BaZnF<sub>4</sub>(010)/tetragonal ZrO<sub>2</sub>(100) heterostructure by r²SCAN+rVV10 with HSE06 band edges → VBM of the film relative to the substrate -2.28 eV, CBM of the film relative to the substrate -0.808 eV
LaOF(100)/cubic HfO<sub>2</sub>(110) heterostructure by r²SCAN+rVV10 with HSE06 band edges → VBM of the film relative to the substrate -0.791 eV, CBM of the film relative to the substrate 0.171 eV
P21/m HfSe3(101) on P63/m Si3N4(10-10) by r²SCAN+rVV10 with HSE06 band edges → VBM of the film relative to the substrate 1.22 eV, CBM of the film relative to the substrate -3.75 eV
P63mc AlN(10-10) on Pmc21 ScAlN2(100) [wurtzite (11-20)] by r²SCAN+rVV10 with HSE06 band edges → VBM of the film relative to the substrate -2.15 eV, CBM of the film relative to the substrate -0.715 eV
Nb<sub>2</sub>Se<sub>9</sub>(001)/LaOF(001) heterostructure by r²SCAN+rVV10 with HSE06 band edges → VBM of the film relative to the substrate 0.463 eV, CBM of the film relative to the substrate -4.44 eV
BaTe<sub>3</sub>(100)/GaAs(111)A heterostructure, lattice match 3 by r²SCAN+rVV10 with HSE06 band edges → VBM of the film relative to the substrate 0.0317 eV, CBM of the film relative to the substrate 0.109 eV
MgTiO<sub>3</sub>(10-14)/LiAlGe(110) heterostructure by r²SCAN+rVV10 with HSE06 band edges → VBM of the film relative to the substrate -4.69 eV, CBM of the film relative to the substrate 0.247 eV
R-3m RbErO2(0001) on R-3m LiCoO2(10-14) by r²SCAN+rVV10 with HSE06 band edges (remark: 4f levels left out) → VBM of the film relative to the substrate 2.29 eV, CBM of the film relative to the substrate 3.13 eV
Al<sub>5</sub>C<sub>3</sub>N(0001)/hexagonal BN(0001) heterostructure by r²SCAN+rVV10 with HSE06 band edges → VBM of the film relative to the substrate 2.15 eV, CBM of the film relative to the substrate -1.07 eV
ZnPdF<sub>6</sub>(0001)/AlAsO<sub>4</sub>(0001) heterostructure by r²SCAN+rVV10 with HSE06 band edges → VBM of the film relative to the substrate -1.75 eV, CBM of the film relative to the substrate -4.08 eV
MgTe<sub>2</sub>(100)/K<sub>2</sub>PdCl<sub>4</sub>(001) heterostructure by r²SCAN+rVV10 with HSE06 band edges → VBM of the film relative to the substrate 0.646 eV, CBM of the film relative to the substrate -0.659 eV
Si(111)/SrIn<sub>2</sub>O<sub>4</sub>(001) heterostructure, lattice match 2 by r²SCAN+rVV10 with HSE06 band edges → VBM of the film relative to the substrate 3.04 eV, CBM of the film relative to the substrate 0.669 eV
SrWO<sub>4</sub>(001)/Cu<sub>2</sub>ZnSnS<sub>4</sub>(001) heterostructure, lattice match 2 by r²SCAN+rVV10 with HSE06 band edges → VBM of the film relative to the substrate -3.43 eV, CBM of the film relative to the substrate 1.19 eV
BaZrO<sub>3</sub>(110)/CdSnAs<sub>2</sub>(100) heterostructure, lattice match 3 by r²SCAN+rVV10 with HSE06 band edges → VBM of the film relative to the substrate -3.10 eV, CBM of the film relative to the substrate 1.39 eV
GeF<sub>2</sub>(011)/cubic GaN(110) heterostructure by r²SCAN+rVV10 with HSE06 band edges → VBM of the film relative to the substrate 0.756 eV, CBM of the film relative to the substrate 2.89 eV
FeS<sub>2</sub>(100)/SrO<sub>2</sub>(001) heterostructure by r²SCAN+rVV10 with HSE06 band edges → VBM of the film relative to the substrate -0.375 eV, CBM of the film relative to the substrate -2.84 eV
MoO<sub>3</sub>(100)/cubic CdSe(110) heterostructure by r²SCAN+rVV10 with HSE06 band edges → VBM of the film relative to the substrate -2.45 eV, CBM of the film relative to the substrate -0.639 eV
F-43m ZnTe(110) on R-3m KNdTe2(10-11) by r²SCAN+rVV10 with HSE06 band edges (remark: 4f levels left out) → VBM of the film relative to the substrate -0.0412 eV, CBM of the film relative to the substrate 0.404 eV
Ia-3 In2O3(100) on I4/mmm Ca4Sb2O(001) by r²SCAN+rVV10 with HSE06 band edges → VBM of the film relative to the substrate -2.76 eV, CBM of the film relative to the substrate -1.52 eV
PbTi<sub>3</sub>O<sub>7</sub>(100)/Bi<sub>2</sub>GeTe<sub>4</sub>(0001) heterostructure, lattice match 2 by r²SCAN+rVV10 with HSE06 band edges → VBM of the film relative to the substrate -0.591 eV, CBM of the film relative to the substrate 2.35 eV
Sb<sub>2</sub>S<sub>3</sub>(100)/GaAs(100) heterostructure, lattice match 2 by r²SCAN+rVV10 with HSE06 band edges → VBM of the film relative to the substrate -1.47 eV, CBM of the film relative to the substrate -0.995 eV
Fm-3m Li2O(111) on R-3m Ca2Pt3O8(0001) by r²SCAN+rVV10 with HSE06 band edges → VBM of the film relative to the substrate 1.30 eV, CBM of the film relative to the substrate 5.01 eV
ThSiO<sub>4</sub>(100)/Sb<sub>2</sub>TeSe<sub>2</sub>(0001) heterostructure by r²SCAN+rVV10 with HSE06 band edges → VBM of the film relative to the substrate -3.18 eV, CBM of the film relative to the substrate 3.12 eV
Sr<sub>2</sub>NBr(0001)/WSe<sub>2</sub>(0001) heterostructure by r²SCAN+rVV10 with HSE06 band edges → VBM of the film relative to the substrate -0.735 eV, CBM of the film relative to the substrate 0.728 eV